Simulation summary

We ran DFT-PBEsol on H-phase CSTi$_2$ and found that its logarithmic mean energy of the phonons that couple is 38.0 meV and its product of λ and the phonons' mean square energy is 249 meV².
When cubic MoTa$_2$Zr (space group Fm-3m, no. 225) is calculated with DFT-PBEsol, the logarithmic mean energy of the phonons that couple is 12.7 meV, the London penetration depth without defects is 37 nm, the coherence length without defects is 24 nm, the spread of the superconducting gap over the Fermi surface is 17 % and the product of λ and the phonons' mean square energy is 277 meV².
When NiAs-type scandium monotelluride (space group P6$_3$/mmc, no. 194) is calculated with DFT-PBEsol, the logarithmic mean energy of the phonons that couple is 13.1 meV, the London penetration depth without defects is 71 nm, the coherence length without defects is 3250 nm, the product of λ and the phonons' mean square energy is 107 meV² and the depairing current density without defects is 1 MA/cm².
When cubic BaCd (space group Pm-3m, no. 221) is calculated with DFT-PBEsol, the logarithmic mean energy of the phonons that couple is 6.7 meV, the London penetration depth without defects is 50 nm, the coherence length without defects is 3126 nm, the product of λ and the phonons' mean square energy is 26 meV² and the depairing current density without defects is 1 MA/cm².
When hexagonal Au$_4$BaNa (space group P6/mmm, no. 191) is calculated with DFT-PBEsol, the logarithmic mean energy of the phonons that couple is 6.5 meV and the product of λ and the phonons' mean square energy is 20 meV².
We ran DFT-PBEsol on cubic CuLi$_2$Si (space group F-43m, no. 216) and found that its logarithmic mean energy of the phonons that couple is 25.8 meV and its product of λ and the phonons' mean square energy is 319 meV².
We ran DFT-PBEsol on RaAu2 (space group I41/amd) and found that its logarithmic mean energy of the phonons that couple is 6.0 meV and its product of λ and the phonons' mean square energy is 16 meV².
When TaS (space group P-6m2) is calculated with DFT-PBEsol, the logarithmic mean energy of the phonons that couple is 16.1 meV, the London penetration depth without defects is 38 nm, the coherence length without defects is 68 nm, the spread of the superconducting gap over the Fermi surface is 60 % and the product of λ and the phonons' mean square energy is 438 meV².
When hexagonal Al$_3$Ge$_2$Sc$_3$Tc (space group P-62m, no. 189) is calculated with DFT-PBEsol, the logarithmic mean energy of the phonons that couple is 18.9 meV and the product of λ and the phonons' mean square energy is 179 meV².
When trigonal CTaW (space group P3m1, no. 156) is calculated with DFT-PBEsol, the logarithmic mean energy of the phonons that couple is 22.4 meV and the product of λ and the phonons' mean square energy is 444 meV².
We ran DFT-PBEsol on tetragonal LiScSi (space group P4/nmm, no. 129) and found that its logarithmic mean energy of the phonons that couple is 22.8 meV and its product of λ and the phonons' mean square energy is 134 meV².
When CrB-type calcium monosilicide (space group Cmcm, no. 63) is calculated with DFT-PBEsol, the logarithmic mean energy of the phonons that couple is 23.7 meV and the product of λ and the phonons' mean square energy is 184 meV².